Simulation summary

Q: What does r2SCAN give for a (010) slab of monoclinic Sr$_3$Ga$_2$As$_4$ [C2/c, No. 15]?
A: The specific surface energy is 0.5 J/m2.

Q: What does r2SCAN give for the (012) surface of Ta2Si [Fddd]?
A: The specific surface energy is 2.8 J/m2.

Q: What does r2SCAN give for a (210) slab of orthorhombic ordered Mg$_{0.75}$Zn$_{0.25}$S [Pmn2$_1$, No. 31]?
A: The specific surface energy is 0.6 J/m2.

Task: estimate the r2SCAN result for the (010) surface of BiCuS [Pnma].
Answer: specific surface energy 0.3 J/m2

Task: estimate the r2SCAN+rVV10 result for a (211) slab of tetragonal ordered In$_{0.5}$Ga$_{0.5}$As [I$\bar{4}$2d, No. 122].
Answer: specific surface energy 0.9 J/m2

Q: What does r2SCAN give for a (100) slab of monoclinic SrPbGeO$_5$ [C2/c, No. 15]?
A: The specific surface energy is 0.6 J/m2.

Task: estimate the r2SCAN+rVV10 result for the (201) surface of Ag8Cd3AuGe4Te12Se4 [Cm].
Answer: specific surface energy 0.5 J/m2

Task: estimate the r2SCAN result for a (10$\bar{1}$) slab of alpha-zirconium oxide phosphate.
Answer: specific surface energy 0.6 J/m2